Calculated properties

Within HSE06, C8H9BCuF6N4 in P4/nbm, no. 125 is found to have a size of the largest magnetic moment inside any copper atomic sphere of 0.73 Bohr magnetons.
Y2MoRu3 in R-3m, no. 166 was studied in r2SCAN, where its imaginary dielectric function ε2 (interband only) at 3 eV equals 19 and its imaginary dielectric function ε2 (interband only) at 5 eV equals 8.8.
SrLaPd in Cmcm, no. 63 was studied in r²SCAN+rVV10, where its reflectivity for light of wavelength 450 nm equals 42 %, its reflectivity for light of wavelength 550 nm equals 48 %, its reflectivity for light of wavelength 633 nm equals 55 % and its reflectivity for light of wavelength 650 nm equals 56 %.
SrMn2B6 in Immm, no. 71 was studied in r2SCAN, where its density of states at the Fermi energy equals 0.19 per eV per atom.
Within r2SCAN, Mg2Al3Sn in R-3m, no. 166 is found to have a plasma frequency ωp of 7.42 eV, an RMS Fermi velocity of 10.2 ×10⁵ m/s, a bulk resistivity × electron mean free path of 9.47 ×10⁻¹⁶ Ω m², a minimum plasma energy ħω_p of 7.07 eV, a largest principal plasma frequency of 8.08 eV and a ρλ along the most favorable axis of 8.06 ×10⁻¹⁶ Ω m².
Rb2Mg5Tl3 in I4/mmm, no. 139 was studied in r2SCAN, where its bandwidth of hyperbolic dispersion equals 0.05 eV and its average interband ε₂ between 800 and 2500 nm equals 19.
MnNbO3 in P-1 was studied in r²SCAN+U, where its elastic stiffness C11 equals 270 GPa, its elastic stiffness C12 equals 141 GPa, its elastic stiffness C13 equals 96.8 GPa, its elastic stiffness C22 equals 300 GPa, its elastic stiffness C23 equals 112 GPa and its elastic stiffness C33 equals 231 GPa.
Within r2SCAN, Mg4NbPd5 in P4/mmm, no. 123 is found to have a density of states at the Fermi energy of 0.36 per eV per atom.